| Compound | Symmetry | System | Method | Remark | Result |
|---|---|---|---|---|---|
| zinc blende GeSi | - | interstitial Mg atom, ordered approximant, net defect charge +2 e | r2SCAN meta-GGA | - | Mg–Si interatomic distance (4 closest Si neighbours) 2.55 Å; Mg–Si stretching force constant for the 4 nearest Si neighbors 4.6 eV/Å²; Mg–Ge interatomic distance (6 closest Ge neighbours) 2.84 Å; Mg–Ge stretching force constant for the 6 nearest Ge neighbors 1.8 eV/Å² |
| 4H-SiC | P63mc | Mg on C's site, 4H polytype, quasi-cubic (k) C site, neutral, Mg relaxed off the site, like an interstitial beside a vacancy | HSE06 hybrid DFT | from a small supercell, whose images affect the defect strongly | d(Mg–Si) for the 3rd closest Si neighboring Mg or its starting site 2.27 Å; stretching constant k(Mg–Si) for the 3rd nearest Si among atoms neighboring Mg or its starting site 11.7 eV/Å²; Mg–Si distance (4th nearest Si among the neighbors of Mg and of its original site) 2.74 Å; longitudinal spring constant between magnesium and its 4th nearest silicon atom among the neighbors of its relaxed and initial positions 2.6 eV/Å² |